Computed values

## 4H-silver (P63/mmc, hexagonal), (20-23)-oriented surface
r²SCAN results
surface formation energy: 0.99 J/m2
expt.: Ag (Fm-3m): mean surface energy 1.14 J/m² (crystal-vapor)

## Mg2SnSiP4 (I-4), (110) surface
r²SCAN results
surface formation energy: 0.85 J/m2

## Ta4CoC2 (Cmcm, orthorhombic), (023)-oriented surface, non-spin-polarized
r²SCAN results
surface formation energy: 2.83 J/m2

## MgAg3In3 (R-3, rhombohedral), (2-1-13)-oriented surface
r²SCAN results
surface formation energy: 0.74 J/m2